* SnInPd [F-43m]: r2SCAN real part of the relative permittivity at 633 nm 3.7, imaginary part of the relative permittivity at 633 nm 25
* Pd5CuSe8 [F-43m]: r2SCAN real part of the relative permittivity at 633 nm -4.1, imaginary part of the relative permittivity at 633 nm 20
* hP16-tungsten triboride [P63/mmc]: r2SCAN real part of the relative permittivity at 633 nm 6.7, imaginary part of the relative permittivity at 633 nm 20
* PtScY [P-62m]: r2SCAN real part of the relative permittivity at 633 nm -0.02, imaginary part of the relative permittivity at 633 nm 14
* ZnGe2P [Pmm2]: r2SCAN real part of the relative permittivity at 633 nm 11, imaginary part of the relative permittivity at 633 nm 6.4
* Zr2NbGe [P4/mmm]: r2SCAN real part of the relative permittivity at 633 nm 4.1, imaginary part of the relative permittivity at 633 nm 24
* Rh2CrV [P4/mmm]: r2SCAN real part of the relative permittivity at 633 nm -9.1, imaginary part of the relative permittivity at 633 nm 42
* Al2AgTi [P4/mmm]: r2SCAN real part of the relative permittivity at 633 nm 1.3, imaginary part of the relative permittivity at 633 nm 23
* Rb3Ag2F6 [I4/mmm]: r2SCAN real part of the relative permittivity at 633 nm 1.1, imaginary part of the relative permittivity at 633 nm 0.37
* InZn2ZrHf [Amm2]: r2SCAN real part of the relative permittivity at 633 nm 3.6, imaginary part of the relative permittivity at 633 nm 21
* NiCuF2 [R-3m]: r2SCAN+U+rVV10 real part of the relative permittivity at 633 nm -1.1, imaginary part of the relative permittivity at 633 nm 3.5
* Ir3Lu5 [P63/mcm]: r2SCAN real part of the relative permittivity at 633 nm -4.0, imaginary part of the relative permittivity at 633 nm 25
* MnRhPdAl [I-4m2]: r2SCAN real part of the relative permittivity at 633 nm 0.98, imaginary part of the relative permittivity at 633 nm 27
* CuPd2PtO6 [Cmmm]: r2SCAN+U real part of the relative permittivity at 633 nm 12, imaginary part of the relative permittivity at 633 nm 10
* CePb2Rb3S6 [C2/m]: r2SCAN+rVV10 real part of the relative permittivity at 633 nm 6.9, imaginary part of the relative permittivity at 633 nm 2.5
* Hf2TiIn [P4/mmm]: r2SCAN real part of the relative permittivity at 633 nm -1.9, imaginary part of the relative permittivity at 633 nm 24
* VRh2Ir8 [C2/m]: r2SCAN real part of the relative permittivity at 633 nm -24, imaginary part of the relative permittivity at 633 nm 41
* LaPd2GaSi [P4/nmm]: r2SCAN real part of the relative permittivity at 633 nm -4.1, imaginary part of the relative permittivity at 633 nm 12
* Al3GaPd4Y2 [P-4m2]: r2SCAN real part of the relative permittivity at 633 nm -11, imaginary part of the relative permittivity at 633 nm 9.1
* SrPd5 [P6/mmm]: r2SCAN real part of the relative permittivity at 633 nm -8.5, imaginary part of the relative permittivity at 633 nm 17
* La3N2Se [P-3m1]: r2SCAN real part of the relative permittivity at 633 nm 3.8, imaginary part of the relative permittivity at 633 nm 0.82
* FeMoVTa [F-43m]: r2SCAN real part of the relative permittivity at 633 nm -0.61, imaginary part of the relative permittivity at 633 nm 30
* Sc2IrCu [P4/mmm]: r2SCAN real part of the relative permittivity at 633 nm -3.1, imaginary part of the relative permittivity at 633 nm 10
* NiY8Te4Se3 [R-3m]: r2SCAN+rVV10 real part of the relative permittivity at 633 nm 0.95, imaginary part of the relative permittivity at 633 nm 5.8
* Ir2RhLa4 [C2/m]: r2SCAN real part of the relative permittivity at 633 nm 4.4, imaginary part of the relative permittivity at 633 nm 16
* Al5Cu3La [Cmcm]: r2SCAN real part of the relative permittivity at 633 nm -4.7, imaginary part of the relative permittivity at 633 nm 28
* silver(I) sulfide [P212121]: r2SCAN real part of the relative permittivity at 633 nm 13, imaginary part of the relative permittivity at 633 nm 4.3
* Sn3Ga4Au4 [Immm]: r2SCAN real part of the relative permittivity at 633 nm -30, imaginary part of the relative permittivity at 633 nm 27
* RhRuScY [F-43m]: r2SCAN real part of the relative permittivity at 633 nm -4.0, imaginary part of the relative permittivity at 633 nm 10
* IrMo4Ta5 [P4/mmm]: r2SCAN real part of the relative permittivity at 633 nm -4.0, imaginary part of the relative permittivity at 633 nm 25
* Hf3Te4 [P63/m]: r2SCAN+rVV10 real part of the relative permittivity at 633 nm 5.1, imaginary part of the relative permittivity at 633 nm 6.6
* MoV3Zr2 [R-3m]: r2SCAN real part of the relative permittivity at 633 nm 1.5, imaginary part of the relative permittivity at 633 nm 37